DFT results

crystal; method; remark; result
crystalline HfTiC2 on amorphous ZrO2; DFT (r2SCAN); a learned potential made the glass; "work function Φ of the detached electrode 4.064 eV; unrelaxed Wad 2.332 J/m²"
In0.5Al0.5As0.5625Sb0.4375/GaSb, coherently strained to (001)-oriented GaSb; HSE06 + SOC; -; "conduction-band offset (second layer minus the first layer) 0.089 eV; valence-band offset (first layer minus the second layer) -0.490 eV; calculated band gap Eg of the first layer 0.990 eV; calculated band gap Eg of the second layer 0.589 eV"
LaIr5/Ge(110) contact; r2SCAN with HSE06 band edges; this method failed its lab check; "electron Schottky barrier 0.55 eV; hole Schottky barrier 0.11 eV"
tetragonal FePt(100) on a rhombohedral Sb2TeSe2(0001) substrate; r2SCAN+rVV10; this method failed a lab check: work of separation; work of separation W_sep 1.72 J/m²
tetragonal AlGaAs2(001) [zincblende (100)]/tetragonal ZnSiAs2(100) heterointerface, coincidence cell 4; hybrid DFT (HSE06); not checked against measurements; "valence-band offset (film minus the substrate) -0.10 eV; conduction-band offset (film minus the substrate) -0.03 eV"
RuAl(110)/Nb-terminated NbB2(0001) interface; r2SCAN+rVV10; -; "work of separation W_sep 5.22 J/m²; effective work of adhesion min(W_sep, 2γ_metal) 5.22 J/m²; Young–Dupré contact angle 21 degrees; interface distance d_int 2.26 Å"
tetragonal CdZnTe2(100) [zincblende (110)]/tetragonal ZnSnSb2(110) heterointerface; r2SCAN+rVV10; not checked against measurements; "valence-band offset (film minus the substrate) -0.70 eV; conduction-band offset (film minus the substrate) 0.36 eV"
orthorhombic PdSi(011) on a hexagonal YCuO2(10-10) substrate; r2SCAN+rVV10; -; "shortest interatomic distance across the interface 1.66 Å; potential step due to the interface dipole 1.59 eV"
largely disordered Zr3Rh/amorphous Al2O3 interface, with 4.5 O/nm² at the interface; DFT (r2SCAN); "a learned potential made the glass; this method failed its lab check"; WF_eff 3.402 eV
ZrZn/Ge(110) contact; DFT (r2SCAN); -; interface energy -0.57 J/m²
PtTe2 contact to ML α-In2Se3 (tetrahedral In down); r2SCAN+rVV10 with HSE06 band edges; this method failed a lab check: a barrier's change between two contacts, against spectra; "electron Schottky barrier 0.34 eV; hole Schottky barrier 1.198 eV"
Ta/GaAs(100) contact; DFT (r2SCAN); -; interface energy 0.65 J/m²
cubic La(111)/hexagonal AlN(10-10) interface; r2SCAN+rVV10 with HSE06 band edges; this method failed a lab check: a barrier's change between two metals on one substrate; "electron Schottky barrier 2.26 eV; hole Schottky barrier 3.38 eV"
tetragonal CuInS2(101) on a trigonal ZrSe2(0001) substrate; r2SCAN+rVV10; -; "work of separation W_sep 0.21 J/m²; shortest interatomic distance across the interface 3.32 Å; potential step due to the interface dipole -0.12 eV"
NiSi2 on Si(001), with segregated Ba; DFT (r2SCAN); -; interface energy 0.75 J/m²
La/GaP(110) contact; DFT (r2SCAN); -; interface energy -3.41 J/m²
crystalline TaTiN2 on amorphous ZrO2 with 4.5 O/nm² between them; r2SCAN with HSE06 band edges; "a learned potential made the glass; doubtful"; hole Schottky barrier 3.579 eV
InAs1−xPx (x = 0.875)/InxGa1−xAs (x = 0.5625), coherently strained to (110)-oriented InP; HSE06 + SOC; -; "conduction-band offset (second layer minus the first layer) -0.278 eV; valence-band offset (first layer minus the second layer) -0.358 eV; calculated band gap Eg of the first layer 1.244 eV; calculated band gap Eg of the second layer 0.608 eV"
monoclinic Pd5B2(100)/tetragonal HfO2(100) interface; r2SCAN+rVV10 with HSE06 band edges; this method failed a lab check: a barrier's change between two metals on one substrate; "electron Schottky barrier 2.90 eV; hole Schottky barrier 3.41 eV"
β-Al0.75In0.5Ga0.75O3/β-(AlxGa1−x)2O3 (x = 0.125), coherently strained to (010)-oriented β-Al0.25Ga1.75O3; a dielectric-dependent hybrid + SOC; this method failed a lab check: barrier for holes; valence-band offset (first layer minus the second layer) 0.050 eV
Pnma BaI2(100) on I41/amd TiO2(112); r2SCAN+rVV10; -; "work of separation W_sep 0.55 J/m²; shortest interatomic distance across the interface 2.61 Å; potential step due to the interface dipole 0.07 eV"
P-4m2 InGaAs2(112) [zincblende (110)] on P-4m2 AlInP2(112) [zincblende (110)]; r2SCAN+rVV10 with HSE06 band edges; not checked against measurements; "valence-band offset (film minus the substrate) 0.81 eV; conduction-band offset (film minus the substrate) -0.82 eV"
amorphous Sc0.9Zn0.1O1.45/GaN heterojunction; dielectric-dependent PBE0; a learned potential made the glass; calculated Eg of the dielectric 5.768 eV
LaS on ZnSe(001); DFT (r2SCAN); -; interface energy -0.54 J/m²